{"formula": "gaseous C2H6", "case": "name: ethane", "xc": "ωB97M-V//ωB97X-D3(BJ)", "E(cation//cation) − E(cation//neutral) [eV]": -0.90}
{"formula": "In-Ga-Zn oxide (amorphous, 3:1:1 metal atomic ratio)", "case": "O atom (bonded to 4 In; 2.69 Å from the defect) at an O vacancy (charge 0; the missing O was bonded to 2 In and 1 Zn; nearest metals In at 1.7 Å, Zn at 1.8 Å, In at 1.9 Å, In at 3.3 Å and Zn at 3.3 Å)", "xc": "HSE06 on r2SCAN geometries", "remark": "such values missed their lab check; a learned potential made the glass; it may ionize in a larger cell; includes a lasting rearrangement of the glass", "C_Q(¹⁷O) [MHz]": 2.44}
{"formula": "(2×2)-O_hcp/Ru(0001) at θ_O = 0.25", "case": "C atom (bonded to 3 H and In; one of 3 alike) of intact adsorbed InMe3, coverage 0.99 per nm²", "xc": "PBEsol ΔSCF on r2SCAN+rVV10 geometries", "remark": "its lab check passed, but had no case like this; at best metastable, as a reacted form is lower", "BE(C 1s) relative to the Fermi edge with single-line experimental calibration [eV]": 282.63}
{"formula": "vacancy-compensated layered hexagonal Al₀.₆₇Sc₀.₃₃N (buckling fixed at zero, 18.8 cation% Zn, 6.25% of N sites vacant)", "case": "stress-free, one quasi-random Al23Sc16Zn9N45 cell", "xc": "r2SCAN+rVV10", "effective coordination number of Al": 4.3, "mean bond distance of Al to its bonded neighbours [angstrom]": 1.957, "effective coordination number of Sc": 4.7, "mean bond distance of Sc to its bonded neighbours [angstrom]": 2.117, "effective coordination number of Zn": 3.9, "mean bond distance of Zn to its bonded neighbours [angstrom]": 2.055}
{"formula": "tetragonal (P42/nmc) Hf₀.₅Zr₀.₅O₂ co-doped with La on 3.12% and Ga on 3.12% of the cation sites, with compensating vacancies on 1.56% of the O sites", "case": "stress-free, one quasi-random Hf15Zr15LaGaO63 cell", "xc": "LDA", "remark": "the same calculation in r2SCAN+rVV10 missed its lab check", "ΔE vs. Pca2_1 [meV per formula unit]": -1.3}
{"formula": "hydrogen-terminated 4H-SiC (0001) with bilayer-height steps", "case": "reaction H(g) + H* → H2(g) (abstraction by a radical) at a surface C atom at a step's edge, 2.62 nm² cell", "xc": "ωB97M-V//r2SCAN+rVV10", "remark": "r2SCAN+rVV10 missed its lab check on barriers", "barrier height referenced to the adsorbed state [eV]": 0.38, "ETS relative to separated reactants [eV]": 0.42, "Eb,rev referenced to the adsorbed products [eV]": 0.52, "Ea,overall incl. desorption (largest energy increase from any state to a later one) [eV]": 0.42}
{"formula": "pristine α-Al₂O₃(0001)", "case": "O atom (bonded to H and O, and to Al of the surface) of intact adsorbed H2O2, coverage 0.73 per nm²", "xc": "r2SCAN ΔSCF on r2SCAN+rVV10 geometries", "O 1s CLS in the initial-state approximation, relative to the substrate peak [eV]": 4.65}
{"formula": "Al replacing Hf in the TaC(001)/m-HfO₂(001)/TaC(001) MIM stack", "case": "8.7 Å from the electrode's outer plane at interface 1, in the monoclinic HfO2, at a site bonded to 7 O, 7.5×10¹³ per cm²", "xc": "r²SCAN", "remark": "one site in one model; not checked against measurements", "E_f at the electrode Fermi level, relative to fcc Al and hcp Hf [eV]": 1.64}
{"formula": "gas-phase dissociative electron attachment e⁻ + SiF3(OPh) → SiF3 + OPh⁻", "xc": "B2GP-PLYP-D3(BJ)//ωB97X-D3(BJ)", "remark": "not checked against measurements", "thermochemical reaction threshold ΔE(0 K) [eV]": 2.32}
{"formula": "clean 2×1 Si(001) with all top-layer sites occupied by germanium", "case": "reaction Sb (second layer) + Ge (top layer) → Sb (top layer) + Ge (second layer) (direct exchange between the top two layers; the two bonded atoms swap places directly, with no adatom or vacancy to help), 2.36 nm² cell", "xc": "HSE06-D3(BJ)//r2SCAN+rVV10", "remark": "not checked against measurements", "ΔE_rxn [eV]": -0.55, "reaction energy for forming the product at the most favorable site found [eV]": -0.73}
{"formula": "α-In₂Se₃ bilayer whose upper layer (4-fold side down) shifts laterally from BcCaB to CaAbC over an AcBbA lower layer (4-fold side up)", "case": "at -4% biaxial strain, sites lettered from the bottom, anions in capitals", "xc": "LDA", "remark": "not checked against measurements; a layer's own planes slip at some shifts, so it may keep its form only by symmetry", "fixed lattice constant (a = (1 + ε)a_monolayer at the applied strain ε) [angstrom]": 3.822, "change in the electrostatic potential jump, upper minus lower vacuum [mV]": 39.2, "out-of-plane 2D switchable polarisation (magnitude of ΔPz/2) [pC/m]": 0.174, "theoretical shear strength for interlayer slip [MPa]": 296}
{"formula": "gaseous SiMe(OH)3", "case": "name: trihydroxy(methyl)silane", "xc": "ωB97M-V without VV10//ωB97X-D3(BJ)", "permanent dipole moment (PDM) [D]": 1.40}